DFT-PBEsol run on Cu2Sc2SO3 (space group Cm) finished: CBM effective mass = 0.88 m₀
r²SCAN+rVV10 run on SnSi2P3 (space group P1) (remark: doubtful) finished: CBM effective mass = 0.29 m₀
TASK run on BiNbO4 (space group C2/c) finished: CBM effective mass = 1.26 m₀
PBEsol+SOC run on KRhS2 (space group P-3m1) finished: CBM effective mass = 0.43 m₀
DFT-r2SCAN run on MgCd5S4Te2 (space group Cm) finished: CBM effective mass = 0.15 m₀
DFT-PBEsol run on ordered Cd0.875Hg0.125Te (space group P3m1) finished: CBM effective mass = 0.04 m₀
r²SCAN+rVV10 run on Y2ScInN4 (space group P4/mmm) (remark: doubtful: the gap is so narrow that the bands may be inverted) finished: CBM effective mass = 0.06 m₀
DFT (LDA) run on AuAlSeS (space group Pma2) finished: CBM effective mass = 0.34 m₀
HISS+SOC run on In3Al2P4Sb (space group Imm2) finished: CBM effective mass = 0.18 m₀
optPBE-vdW run on Mg2Cd2SeTe3 (space group Fmm2) finished: CBM effective mass = 0.12 m₀
WC run on KAsS2 (space group P-3m1) finished: CBM effective mass = 0.20 m₀
rev-vdW-DF2+U run on CaSb2TiO6 (space group R3) finished: CBM effective mass = 1.09 m₀